Calculations on wurtzite AlSb in P6₃mc with r²SCAN yield a theoretical bandgap of 1.40 eV. In experiments on AlSb (sphalerite, F-43m), the band gap is 1.6 eV (298 K).

With PBEsol, we obtain for MoW₂S₉ in Cmmm an average volume per atom of 27.3 Å³/atom.